formula & system & method & remark & segregation energy relative to the film centre, negative if favourable [eV per Ta] \\
\hline
a free-standing (100) film of 6 cation layers cut from polar orthorhombic (Pca21) HfO2 & polar axis c, 1×2 cell, bare, doped with 1 Ta for Hf and 1 N for O per 51 Å² cell, dopants in the outermost cation layer & one-shot HSE06 on r2SCAN+rVV10 orbitals and geometries & the same calculation in r2SCAN+rVV10 missed its lab check; the doped film is only metastable with the dopants in the middle & -0.672 \\
freestanding Hf0.5Zr0.5O2 membrane with (100) faces and 6 cation layers, derived from the polar oIII polymorph (Pca2_1) & polar axis c, Hf and Zr in alternate planes, 1×2 cell, bare, doped with 1 Ta for Hf and 1 N for O per 51 Å² cell, dopants in the outermost cation layer at the face with the lower vacuum level before doping & LDA on r2SCAN+rVV10 geometries & the same calculation in r2SCAN+rVV10 missed its lab check; the doped film is only metastable; the doped film is only metastable with the dopants in the middle & -0.675 \\